ωB97M-V/SMD//B3LYP-D4 gives the aqueous cleavage of the Si-O bond of Si(OH)F2-OSiH3 (a cluster model of SiO2) by water (helped by NH4⁺) (with 3 extra explicit water molecules and 1 M etchant, via an associative route other than the lowest route identified) (remark: this method missed its lab check) a Gibbs energy of activation at 25 °C taken as the largest increase from the reactants or any preceding minimum of 50.9 kJ/mol.

r2SCAN gives an O atom (bonded to 3 Ga; 3.01 Å from the defect) at interstitial H (charge -1; as a hydroxyl; nearest metals Ga at 2.0 Å, Ga at 2.5 Å, Ga at 2.5 Å, Ga at 3.1 Å and Ga at 3.7 Å) in amorphous Ga2O3 (remark: such values missed their lab check; a learned potential made the glass; metals trap two of the electrons, and in HSE06 such forms are almost never as stable as charge +1; the sign means little, as η is near 1) an oxygen-17 quadrupolar coupling C_Q of 4.87 MHz and a quadrupole asymmetry parameter η of 0.97.

r2SCAN+rVV10 gives the reaction Si-O + HF → Si-F + H-O of one molecule with one Si-O bond in x = 1.5 composition of a-SiOₓ modeled by Si44O66 (single site selected for low ETS, d(Si–O) = 1.65 Å, θ(Si–O–Si) = 136°, attacked Si bonded to 3 O + 1 Si, leaving O to 2 Si) (remark: barely checked against measurements; the glass is a bond-switching model; probably about 0.2 eV too low, to judge by coupled cluster on molecules; the highest of 2 saddles) a TS energy (relative to the isolated molecule and bare glass) of 0.31 eV and an Ea (from the molecule's lowest state next to the bond) of 0.74 eV.

ωB97M-V/SMD//B3LYP-D4 gives the breaking of the Hf-O bond in a cluster model of HfO2, Hf(OH)3-OHf(OH)3, on reaction with NH3 in the aqueous phase (3 extra explicit H2O, [etchant] = 1 M, incoming ligand coordinates to the metal first) (remark: this method missed its lab check; the metal has fewer neighbors than in many solids, so may react far more easily than its film; the metal may hold too few waters; ωB97M-V's barriers on metals are below measured ones; forms with a further bridge, which can be much lower, were left out) a ΔG‡ component at 25 °C from the electronic energy in vacuum of 85.6 kJ/mol, a continuum solvation correction ΔΔG_solv to the free-energy barrier at 25 °C of -22.8 kJ/mol, a zero-point energy contribution to the Gibbs free energy of activation at 25 °C of 2.5 kJ/mol, a ΔH‡_thermal (25 °C, excl. ZPE) of -3.1 kJ/mol and a -TΔS term in the Gibbs free energy barrier at 25 °C of 5.9 kJ/mol.

r2SCAN+rVV10//rev-vdW-DF2 gives the reaction H2* + Cl* → HCl* + H* on Mo/N-terminated β-Mo2N(001) (remark: not checked against measurements) a ΔrE for separately adsorbed species of 1.80 eV.

r2SCAN+rVV10//rev-vdW-DF2 predicts that the reaction Al(CH3)2Cl2* → Al(CH3)2Cl* + Cl* on Al-terminated γ-TiAl(110) (remark: the same calculation in rev-vdW-DF2 missed its lab check; no saddle was found on the path; the slab's lower magnetic state isn't used) has an Ea along the proposed path (from the adsorbed reactant) of 0.34 eV.

ωB97M-V//PBE0-D3(BJ) predicts that gaseous PdCl has a spin multiplicity 2S+1 of the electronic ground state of 2.

B2GP-PLYP-D3(BJ)//ωB97X-D3(BJ) gives the gas-phase dissociative ionization e⁻ + SnCl2(OH)2 → SnCl2(OH)⁺ + OH + 2 e⁻ (remark: not checked against measurements) a thermodynamic threshold energy at 0 K of 12.10 eV.

scalar-relativistic Hartree-Fock gives a neutral Li atom interacting with a neutral Hf atom in vacuum (lowest electronic state found, relative to the separated-atom limit) (remark: not checked against measurements; lacks spin-orbit coupling, which matters here) an interaction energy at a separation of 0.7 Å of 124.8 eV, an interaction energy at a separation of 0.8 Å of 79.78 eV, an interaction energy at a separation of 0.9 Å of 52.06 eV, an interaction energy at a separation of 1 Å of 34.30 eV, an interaction energy at a separation of 1.1 Å of 22.88 eV and an interaction energy at a separation of 1.2 Å of 15.57 eV.

optB88-vdW//rev-vdW-DF2 predicts that the reaction HI* → H* + I* on Al/Ni-terminated NiAl(110) precovered with 10.7 O per nm² (A = 0.94 nm²) (remark: the same calculation in rev-vdW-DF2 missed its lab check on clean surfaces' barriers; the surface itself rearranges; an adsorbed state may be short-lived; the saddle is mainly another motion than the bond's breaking) has an Ea from the adsorbed reactant of 0.15 eV.

RPBE//rev-vdW-DF2 predicts that the step Ni(CH3NC(CH3)NCH2)* → Ni* + CH3NC(CH3)NCH2* on the (111) face of NiSi, Ni/Si-terminated (remark: the saddle has no imaginary mode on a rigid slab) has an Ea from the adsorbed reactant of 1.14 eV.

HSE06 ΔSCF on r2SCAN+rVV10 geometries gives a C atom (bonded to 3 H and Si; C-Si 1.87 Å; one of 5 alike) of intact adsorbed SiMe3(NHSiMe3) on dehydrated a-SiO2 (strained, exposed Si sites, 1.4 free OH nm⁻²) (coverage = 0.69/nm2) (remark: its lab check passed, but had no case like this; one small patch, and a learned potential made the glass; the surface is metastable, as it has a lower form) a C 1s core-level binding energy (CLBE, from the surface's pre-adsorption vacuum level, aligned to one measured peak) of 290.62 eV.

r2SCAN+rVV10 gives copper (100) surface, bare before adsorption, with 23.7 × 10¹⁴ O atoms/cm² adsorbed (cell area 1.01 nm²) (remark: a rebuilt layer, which a real surface needn't reach; from a provisional projection; its electronic state is in doubt; r2SCAN+rVV10's magnetism here may be an artefact) a mean ICOHP per O–Cu bond for added O coordinated to 4 Cu and lying more than 0.6 Å below at least one of them of -2.42 eV and an O–Cu bond order ⟨ICOBI⟩ for added O with 4-fold Cu coordination and at least one bonded Cu more than 0.6 Å above it of 0.29.

vdW-DF2 gives AlMeCl2 adsorbed on Ru(0001), with a quarter layer of O in hcp hollows (2×2) (intact molecule, surface coverage 0.99 nm^-2) a minimum Al-O distance between adsorbate Al and surface O of 1.84 Å.

r2SCAN predicts that the 11 non-hydroxyl O atoms (those within 4 Å of the defect) at interstitial H (charge -1; as a hydroxyl; nearest metals Zn at 2.7 Å, In at 2.7 Å, Ga at 3.0 Å, Ga at 3.1 Å and In at 3.2 Å) in low-density amorphous structure of InGaZnO4 at 5.24 grams per cubic centimetre (remark: not checked against measurements; a learned potential made the glass; metals trap two of the electrons, and in HSE06 such forms are almost never as stable as charge +1; includes a lasting rearrangement of the glass; without the cell's charged background, about 0.2 eV higher per unit of positive charge) has a mean initial-state chemical shift in O 1s binding energy with respect to the same sites in the defect-free host of 0.01 eV.

r2SCAN + dilute-defect thermodynamics gives a Mo vacancy in tetragonal MoSi2 (space group I4/mmm) (remark: not checked against measurements) a low-T effective defect formation energy, E_f^eff, for the on-stoichiometry crystal of 2.46 eV.

DD-r2SCAN gives Mg on a lattice site in Si (total spin moment of 3 μB in the +1 charge state and 2 μB in the 0 charge state) (remark: the spin is unsure; such values missed their lab check) a reorganization energy in charge state +1, from the optimized geometry of charge state 0 of 0.12 eV, a Huang–Rhys S of the final charge state +1 after a vertical transition at the geometry of charge state 0 of 4.8, an accepting-mode phonon energy ħΩ for charge state +1, along the +1/0 configuration coordinate of 25 meV, a reorganization energy in charge state 0, from the optimized geometry of charge state +1 of 0.13 eV, a Huang–Rhys S of the final charge state 0 after a vertical transition at the geometry of charge state +1 of 4.8 and an accepting-mode phonon energy ħΩ for charge state 0, along the +1/0 configuration coordinate of 27 meV.

transition-state theory on optB88-vdW//r2SCAN+rVV10 gives the reaction Ru(EtCp)(dmpd) → Ru(EtCp)* + dmpd* (Ru(EtCp)(dmpd) = (2,4-dimethylpentadienyl)(ethylcyclopentadienyl)ruthenium) at a full inhibitor layer of acetic acid (bound by AcOH → C2H3O2* + ½ H2; 5.6 per nm²) on bare TiN(100) (1.78 nm² cell, gas at 10 Pa) (remark: not checked against measurements; from a constrained structure, not a true saddle; its electronic state is in doubt; the final products' energy is unknown; with estimated vibrations) a log10 of the site-normalized net reaction rate in s⁻¹ at 150 °C, with competing channels neglected of -77.5, a log10 of the site-normalized net reaction rate in s⁻¹ at 250 °C, with competing channels neglected of -63.0 and a log10 of the site-normalized net reaction rate in s⁻¹ at 350 °C, with competing channels neglected of -53.1.

r2SCAN + SOC + Boltzmann transport with a constant mean free path predicts that cubic ScPd2Ga (space group Fm-3m) (geometry optimized at the r²SCAN level) (remark: not checked against measurements; the lattice has imaginary phonons at 295 K in one or more functionals) has a three-axis average of the transverse orbital MR at a field-mean free path product of 100 T nm of 0.81 %, a three-axis average of the transverse orbital MR at a field-mean free path product of 1000 T nm of 27 %, a longitudinal orbital MR (three-axis average, field × mean free path = 100 T nm) of 0.29 % and a longitudinal orbital MR (three-axis average, field × mean free path = 1000 T nm) of 8.3 %.

ωB97M-V//ωB97X-D3(BJ) gives gaseous Al(NCO)2 (name: bis(isocyanato)aluminium) (remark: not checked against measurements) an IP_vert of 8.56 eV, an adiabatic ionization potential of 7.45 eV, a vertical electron affinity (VEA) of 1.88 eV, an adiabatic electron affinity of 2.47 eV and a negative-ion vertical detachment energy of 2.99 eV.

B3LYP-D4/C-PCM with no outer waters gives the [SnCl(OH)4(H2O)]⁻ anion in water (singlet octahedral complex) a tin–chlorine bond length of 2.492 Å, a minimum Sn–OH bond distance of 2.045 Å, a maximum Sn–O bond length to a hydroxide ligand of 2.054 Å and a d(Sn–OH2) of 2.389 Å.

LDA gives a Ruddlesden-Popper Sr3Ti2O7 supercell (2 f.u.) in which Zr replaces 1 of the Ti atoms (stress-free, space group C2, the ideal Ruddlesden-Popper cell's axes a ≤ b) (remark: not checked against measurements; the cell is polar, so this may be a frozen ferroelectric's response; its symmetry isn't settled; includes local shifts around the defects) an ionic polarisation (point-charge model, formal valences) of 1.7 μC/cm2.

r2SCAN-D4//PBE0-D3(BJ) predicts that the gas-phase reaction MoCl4(NH2) → MoCl4 + NH2 (remark: not checked against measurements) has a BDE_298 of 219.9 kJ/mol.

HSE06 predicts that the polar Pca2₁ phase of ZrO2 with 6.25 cat.% Sc and 3.12 cat.% Mo (fully relaxed Zr29Sc2MoO64 supercell, one special quasi-random structure) (remark: not checked against measurements) has a BH of 179 GPa and a Hill shear modulus, GH of 97 GPa.

LAK on r2SCAN geometries gives an O atom (bonded to 2 In and 1 Ga; 2.97 Å from the defect) at interstitial H (charge -1; as H on metal; nearest metals In at 1.8 Å, In at 2.0 Å, Ga at 2.8 Å, In at 3.0 Å and Ga at 3.7 Å) in amorphous InGaO_x (In/Ga = 3/1) (remark: such values missed their lab check; a learned potential made the glass; usually not the lowest form at this charge) an oxygen-17 quadrupolar coupling C_Q of 5.41 MHz.

r2SCAN+rVV10 gives H2S on an otherwise clean Rh(111) surface (intact molecule, surface coverage 1.01 nm^-2) (remark: at best metastable, as a reacted form is lower in r2SCAN+rVV10) a slab deformation energy of 0.16 eV, a ΔE_def of the adsorbate of 0.02 eV, an E_int between the deformed adsorbate and surface of -1.38 eV, a dispersion component of the adsorption energy from the nonlocal correlation functional of -0.26 eV, a ΔZPE_ads of 0.09 eV and a top harmonic vibrational wavenumber of the adsorbate of 2472 1/cm.

a mean-field microkinetic model on rev-vdW-DF2 (worse than guessing on published processes) gives thermal ALD of Mo3Si on Si-terminated Mo3Si(110) from MoBr4, then SiH4, then H2 (doses: 10 Pa for 2 s then 100 Pa for 10 s then 100 Pa for 10 s, with 5 s purges) (remark: this model missed its lab check; growth from the precursor alone may be false; some by-products' volatility is assumed; self-limited growth, off the film's composition) a net growth per cycle of molybdenum at a deposition temperature of 100 °C of 5.6 atoms/nm², a net growth per cycle of silicon at a deposition temperature of 100 °C of 11 atoms/nm², a net growth per cycle of molybdenum at a deposition temperature of 200 °C of 8.8 atoms/nm² and a net growth per cycle of silicon at a deposition temperature of 200 °C of 18 atoms/nm².

transition-state theory on rev-vdW-DF2//r2SCAN+rVV10 gives the reaction [C2H5S]* + MoO2Cl2 → Cl* + [C2H5S]MoO2Cl at a full inhibitor layer of ethanethiol (bound by EtSH + OH* → C2H5S* + H2O; 4.5 per nm²), less one molecule per cell, on amorphous Al2O3 with 7.2×10¹⁴ OH/cm² (lateral cell area 1.11 nm², under 10 Pa of gas) (remark: not checked against measurements; one patch of a glass that a learned potential made; the slab has a lower form; with estimated vibrations) a log10 of the site-normalized net reaction rate in s⁻¹ at 250 °C, with competing channels neglected of 1.7, a log10 of the site-normalized net reaction rate in s⁻¹ at 400 °C, with competing channels neglected of 0.9 and a log10 of the site-normalized net reaction rate in s⁻¹ at 550 °C, with competing channels neglected of 0.4.

r2SCAN+rVV10 gives one Au atom on free-standing monolayer 1T-TiS2 with one S vacancy in the upper face (where it lands from below) an electrons lost by Au according to Bader charge analysis of 0.27 e, a m_Hirshfeld(Au) of 0.01 μB, a total magnetic moment of 3 μB, a minimum Au–S separation of 2.35 Å and a minimum Au–Ti separation of 2.79 Å.

r2SCAN gives an interstitial W atom in trigonal Ta2C (space group P-3m1) a QTAIM atomic charge q(W) of -1.25 e, a magnetic moment on the W atom of 0.0 μB, a defect relaxation volume of 24.2 Å3, a nearest W–C separation of 2.41 Å and a nearest W–Ta separation of 2.43 Å.

HSE06 predicts that a dangling bond on a Si atom back-bonded to three Si atoms, with H added, near the interface between HfO2 and Si(001) (0.7 Å from the bottom HfO2/Si(001) interface (interface 2), on the Si side) (remark: one site in one model; a lower structure may be missing; this method missed its lab check) has an energy change on passivation, with atoms exchanged with H2 molecules and the Fermi level at the centre of the silicon band gap (negative if energy is released) of -0.65 eV.

PBE0-D3(BJ)//ωB97X-D3(BJ) gives the gas-phase dissociative ionization e⁻ + IrF3(OH) → IrF3 + OH⁺ + 2 e⁻ (remark: not checked against measurements) a thermodynamic threshold energy at 0 K of 16.22 eV.